First-principles data

With derived from G0W0 from HSE06, we obtain for Ga2HgSe3 (space group P2_1/m, no. 11) a G₀W₀ quasiparticle gap opening relative to HSE06 of 0.84 eV.